At the r2SCAN+rVV10 level, AgTiF6 (C2/m, monoclinic) (remark: has imaginary modes) shows a wavenumber of the most imaginary phonon mode of -48 cm⁻¹, an ω_max of 725 cm⁻¹ and an ωLO,max at Γ of 725 cm⁻¹.